| compound | case | method | remark | result |
|---|---|---|---|---|
| vacuum-separated Hf<sub>0.5</sub>Zr<sub>0.5</sub>O<sub>2</sub> (-111) slab containing 6 cation layers and constructed from the monoclinic structure (space group P21/c) | plane-by-plane Hf–Zr alternation, no passivation, Ba_Hf ×1 and V_O ×1 per 44 Å², dopants in the outermost cation plane | one-shot HSE06 on r²SCAN+rVV10 orbitals and geometries | not checked against measurements | energy of solution per Ba ion, rock-salt BaO taken up, monoclinic HfO<sub>2</sub> given off -1.141 eV per Ba |
| unsupported (101) nanosheet comprising 6 cationic layers of t-ZrO<sub>2</sub> (P42/nmc) | planes indexed in a 3.6 × 3.6 × 5.2 Å lattice, bare surfaces, 1 barium replacing zirconium and 1 oxygen vacancy per 45 Å² cell, dopants in the middle of the film | r²SCAN+rVV10 | not checked against measurements; includes the doped film's leaving its phase | energy of solution per Ba ion, rock-salt BaO taken up, monoclinic ZrO<sub>2</sub> given off 0.754 eV per Ba; magnitude of the change in the vacuum-level step ΔE<sub>vac</sub> due to doping 0.45 eV |